Calculated properties

compound; space group; case; theory; remark; result
InGaZnO4; P2/m; Mg_Zn–Li_Zn complex, Ga and Zn ordered in rows, charge 0, spin 1/2, about C1 symmetry, nucleus: In with 6 O at 2.14 to 2.26 Å, 3.11 Å from the atom with the most spin; HSE06; -; "C_Q(¹¹⁵In) 209 MHz; EFG asymmetry parameter η 0.57; spin density integrated over the atom's Voronoi cell -0.003 electrons; integrated s spin density inside the atomic PAW sphere -0.001 electrons; p contribution to the site's PAW-sphere spin magnetisation -0.002 electrons"
bixbyite In2O3; Ia-3; Cd on In's site, charge 0, spin 1/2, on the In site with 6 O at a mean 2.19 Å, about C2 symmetry, nucleus: In with 6 O at 2.13 to 2.20 Å, 4.14 Å from the atom with the most spin, mean of 2 alike; DD-PBE0 on HSE06 geometries; -; "C_Q(¹¹⁵In) 153 MHz; spin density integrated over the atom's Voronoi cell -0.001 electrons"
wurtzite GaN; P63mc; Cd on Ga's site next to In on Ga's site, charge 0, spin 1/2, about Cs symmetry, nucleus: In with 4 N at 2.10 to 2.11 Å, part of the defect, 5.15 Å from the atom with the most spin; PBEsol on HSE06 geometries; -; "C_Q(¹¹⁵In) 42.9 MHz; spin density integrated over the atom's Voronoi cell 0.004 electrons"
beta-Ga2O3; -; V_Ga–In_Ga complex, charge -2, spin 1/2, on the Ga site with 4 O at a mean 1.84 Å and the Ga site with 6 O at a mean 2.00 Å, about Cs symmetry, nucleus: In with 6 O at 2.08 to 2.23 Å, part of the defect, 6.8 Å from the atom with the most spin; HSE06; -; "C_Q(¹¹⁵In) 133 MHz; EFG asymmetry parameter η 0.59; spin density integrated over the atom's Voronoi cell 0.000 electrons"
m-HfO2; -; La_Hf–In_Hf complex, charge -1, spin 1/2, about C1 symmetry, nucleus: In with 6 O at 2.08 to 2.26 Å, part of the defect, 2.69 Å from the atom with the most spin; DD-PBE0 on HSE06 geometries; this charge is never the stable one; "C_Q(¹¹⁵In) -83.6 MHz; spin density integrated over the atom's Voronoi cell -0.005 electrons"